Computed values

Within SevenNet-l3i5+D3(BJ) (machine-learned potential), SrCaPb₂O₆ (P4/mmm, no. 123) (remark: without LO-TO splitting) is found to have an ω_max(Γ) of 643 cm⁻¹.